Calculated properties

crystal, space group, method, remark, directionally averaged hole effective mass (harmonic mean) [m0]
Ca2GaTaN4, P4mm, PBEsol, doubtful, 0.790